{"compound": "SbAs3", "space_group": "R-3m", "method": "r2SCAN+rVV10", "formation enthalpy [eV/atom]": 0.01}
{"compound": "Ti6TaFe5", "space_group": "Immm", "method": "r2SCAN", "formation enthalpy [eV/atom]": -0.07}
{"compound": "LaAg2Au2", "space_group": "I4/mmm", "method": "r2SCAN", "formation enthalpy [eV/atom]": -0.48}
{"compound": "LaAg6F12", "space_group": "R-3", "method": "r2SCAN", "formation enthalpy [eV/atom]": -1.87}
{"compound": "U3NiRu2Al3", "space_group": "P-62m", "method": "r2SCAN", "formation enthalpy [eV/atom]": -0.47}
{"compound": "PrCr4Al8", "space_group": "I4/mmm", "method": "r2SCAN", "formation enthalpy [eV/atom]": -0.30}
{"compound": "Ti5Al2Sn", "space_group": "I4/mcm", "method": "r2SCAN", "formation enthalpy [eV/atom]": -0.32}
{"compound": "Ba3Fe2RuO9", "space_group": "P63mc", "method": "r2SCAN+U", "formation enthalpy [eV/atom]": -2.24}
{"compound": "La5Ir2In", "space_group": "I4/mcm", "method": "r2SCAN", "formation enthalpy [eV/atom]": -0.69}
{"compound": "LiPdCl4", "space_group": "P-1", "method": "r2SCAN+rVV10", "formation enthalpy [eV/atom]": -1.14}
{"compound": "Cr4GaC2As", "space_group": "P-6m2", "method": "r2SCAN", "formation enthalpy [eV/atom]": -0.10}
{"compound": "Nb2Rh5Si", "space_group": "Pbam", "method": "r2SCAN", "formation enthalpy [eV/atom]": -0.66}
{"compound": "CaAu4Zn9", "space_group": "I4/mcm", "method": "r2SCAN", "formation enthalpy [eV/atom]": -0.31}
{"compound": "CaLa3Pt3", "space_group": "R-3", "method": "r2SCAN", "formation enthalpy [eV/atom]": -1.07}
{"compound": "Na5TaO5", "space_group": "C2/c", "method": "r2SCAN", "formation enthalpy [eV/atom]": -2.20}
{"compound": "CaIrAl2", "space_group": "Cmcm", "method": "r2SCAN", "formation enthalpy [eV/atom]": -0.77}
{"compound": "LaRhSb", "space_group": "I41md", "method": "r2SCAN+rVV10", "formation enthalpy [eV/atom]": -1.09}
{"compound": "BaBi4O6Br2", "space_group": "I4/mmm", "method": "r2SCAN+rVV10", "formation enthalpy [eV/atom]": -1.54}
{"compound": "Ba2SrZn2Ga2", "space_group": "R-3m", "method": "r2SCAN+rVV10", "formation enthalpy [eV/atom]": -0.36}
{"compound": "Ta2NbTe4Se2", "space_group": "P3m1", "method": "r2SCAN+rVV10", "formation enthalpy [eV/atom]": -0.58}
{"compound": "LiMnP3O9", "space_group": "P212121", "method": "r2SCAN+U", "formation enthalpy [eV/atom]": -2.48}
{"compound": "Ba2InGa3", "space_group": "Fmmm", "method": "r2SCAN", "formation enthalpy [eV/atom]": -0.57}
{"compound": "CeEu4S5", "space_group": "I4/mmm", "method": "r2SCAN", "formation enthalpy [eV/atom]": -2.43}
{"compound": "FrLiZnPo2", "space_group": "I-4m2", "method": "r2SCAN+rVV10", "formation enthalpy [eV/atom]": -0.83}
{"compound": "Hf4SiC2S", "space_group": "P-6m2", "method": "r2SCAN", "formation enthalpy [eV/atom]": -1.15}
{"compound": "Mn2CoIn", "space_group": "Imm2", "method": "r2SCAN", "formation enthalpy [eV/atom]": -0.05}
{"compound": "Ba8SrPd4", "space_group": "C2/m", "method": "r2SCAN", "formation enthalpy [eV/atom]": -0.40}
{"compound": "LiMgRhH6", "space_group": "P-43m", "method": "r2SCAN", "formation enthalpy [eV/atom]": -0.41}
{"compound": "C10H8N4O3S", "space_group": "P21", "method": "r2SCAN+rVV10", "formation enthalpy [eV/atom]": -0.20}
{"compound": "HfTi3Ru2", "space_group": "P4/mmm", "method": "r2SCAN", "formation enthalpy [eV/atom]": -0.53}
{"compound": "Ca2ThNpN4", "space_group": "P2/m", "method": "r2SCAN", "formation enthalpy [eV/atom]": -1.56}
{"compound": "Sr6Rh2Ag", "space_group": "P-31m", "method": "r2SCAN", "formation enthalpy [eV/atom]": -0.16}